Computed values

formula	system	functional	remark	E_ads for reactive adsorption from the gas phase (negative if exothermic) [eV]
SOCl2 adsorbed on bare monoclinic ZrO2(-111)	coverage 0.75 per nm², reacted: split into SOCl (on O and Zr) and Cl (on Zr), 1 S-Cl bond opened	ωB97M-V//r2SCAN+rVV10	not checked against measurements; other products may be lower	-3.40
PhSH adsorbed on bare Co(0001)	coverage 1.19 per nm², reacted: split into C6H5S (on Co) and H (on Co), 1 S-H bond opened	r2SCAN+rVV10	this method missed its lab check; other products may be lower	-3.75
H2O/m-HfO2(-111) (clean surface)	coverage 0.76 per nm², reacted: split into OH (on Hf) and H (on O), 1 O-H bond opened	ωB97M-V//r2SCAN+rVV10	other products may be lower	-1.68
TiCl4 adsorbed on fluorinated wurtzite ZnO(10-10), with 11.9 F per nm²	coverage 0.75 per nm², reacted: split into TiCl3 (on F, O and Zn) and Cl (on Zn), 1 Ti-Cl bond opened	ωB97M-V//r2SCAN+rVV10	not checked against measurements; the surface is metastable, as it has a lower form; other products may be lower	-2.22
F2 adsorbed on bare NiSi(010), in the setting Pnma, whose b is the shortest axis	coverage 0.89 per nm², reacted: split into 2 × F (on Si), 1 F-F bond opened	r2SCAN+rVV10	not checked against measurements; the thin slab distorts; the surface is metastable, as it has a lower form	-9.40
CF adsorbed on Si(100)-(2×1), with one H on each dimer atom	coverage 0.85 per nm², reacted: its C on 2 Si, inserted into a surface bond, and in the surface 1 Si-Si bond opened	HSE06-D3//r2SCAN+rVV10	not checked against measurements	-3.41
HF on clean tetragonal SrTiO3(001) with an outermost TiO2 layer	coverage 0.83 per nm², reacted: split into F (on Ti) and H (on O), 1 F-H bond opened	ωB97M-V//r2SCAN+rVV10	not checked against measurements; the real surface's reconstruction is left out; other products may be lower	-2.05
hexafluorobutadiene adsorbed on bare cubic TaN(100), distorted	coverage 0.65 per nm², reacted: split into C4F2 (on N and Ta) and 4 × F (on Ta), 4 C-F bonds opened	vdW-DF2	the same calculation in r2SCAN+rVV10 missed its lab check; the product may have another structure in this method; the thin slab distorts; the surface is metastable, as it has a lower form; other products may be lower	-11.62
Ta(NMe2)5 adsorbed on bare Ru(0001)	coverage 0.99 per nm², reacted: split into TaC8H24N4 (on Ru) and C2H6N (on Ru), 1 Ta-N bond opened	rev-vdW-DF2	the same calculation in r2SCAN+rVV10 missed its lab check; other products may be lower	-2.57
SiH4 adsorbed on bare TiC(100)	coverage 0.82 per nm², reacted: split into SiH3 (on C and Ti) and H (on C), 1 Si-H bond opened	vdW-DF2	the same calculation in r2SCAN+rVV10 missed its lab check; other products may be lower	-1.13
acetic acid adsorbed on dried amorphous SiO2, with strained, exposed Si and 1.4 free OH per nm²	coverage 0.69 per nm², reacted: split into C2H3O2 (on Si) and H (on O), 1 O-H bond opened	RPBE-D3//r2SCAN+rVV10	the same calculation in r2SCAN+rVV10 missed its lab check; one small patch, and a learned potential made the glass; the surface is metastable, as it has a lower form; other products may be lower	-2.05
HCl on alpha-Al2O3(0001) bearing 5.1 singly coordinated OH and 5.1 bridging OH per nm²	coverage 0.73 per nm², reacted: split into Cl (unbound) and H (on O), 1 Cl-H bond opened	HSE06-D3//r2SCAN+rVV10	not checked against measurements; other products may be lower	-1.21